- low-density amorphous InGaZnO4 (4.75 g/cm³), O atom (bonded to 2 Ga and 1 Zn; 3.93 Å from the defect) at an O vacancy holding one H (charge -1; as H on metal; the missing O was bonded to 3 In; nearest metals In at 1.6 Å, In at 1.9 Å, In at 2.1 Å, Zn at 3.0 Å and Zn at 3.3 Å): HSE06 on r2SCAN geometries (remark: such values missed their lab check; a learned potential made the glass; it may ionize in a larger cell; metals trap two of the electrons, and in HSE06 such forms are almost never as stable as charge +1) oxygen-17 quadrupolar coupling C_Q 5.46 MHz